When S substituting for O (4-fold site) in Cu2ZnSiO4 (space group C2/m) (1 in 16) is calculated with AM05 (remark: doubtful: it includes the strain energy of another functional's geometry), the substitution energy is 3.55 eV. We ran DFT (LDA) on ordered Sr0.75Ca0.25HfSb2 (space group R-3m, no. 166) and found that its calculated energy gap is 0.00 eV. We ran hybrid DFT (HSE06) on rubidium hexachlorozirconate (Rb2ZrCl6) (space group I4/m, no. 87) and found that its G_VRH is 2.89 GPa, its E_VRH is 7.70 GPa, its second-order elastic constant C11 is 15.11 GPa, its second-order elastic constant C12 is 4.33 GPa, its second-order elastic constant C13 is 5.01 GPa and its second-order elastic constant C33 is 10.14 GPa. We ran DFT (r2SCAN) on Al27Cu2Ni16 (space group C2/m) (close pair) and found that its near-Fermi-level density of states (DOS, window half-width ≈ 0.4 eV) is 0.236 states/eV per atom and its defect pairing energy (negative when pairing is favourable) is 0.028 eV. When the neutral In self-interstitial (In_i) in Au4In4Bi3Sb (space group Cm, no. 8) (36-atom cell) is calculated with DFT-PBEsol, the near-Fermi-level density of states (DOS, window half-width ≈ 0.4 eV) is 0.417 states/eV per atom. We ran DFT (r2SCAN) on Pb substituting for In (5-fold site) in BaIrPdIn2 (space group Cmme) (1 in 12) and found that its near-Fermi-level density of states (DOS, window half-width ≈ 0.4 eV) is 0.533 states/eV per atom. We ran DFT-PBEsol on CaMgZn2Al (space group I-4m2, no. 119) and found that its bulk modulus is 54 GPa. When a Pb-for-Au substitution (Pb_Au) (site 2 of 2) in TlAu3O6 (space group C2/m, no. 12) (1 in 9) is calculated with RS-DDH, the calculated widest band gap in the vicinity of the Fermi level is 0.930 eV, the calculated E_gap (HOMO-LUMO) is 0.930 eV, the net spin magnetisation per cell is 1 Bohr magnetons and the highest spin moment of any atom is 0.210 Bohr magnetons.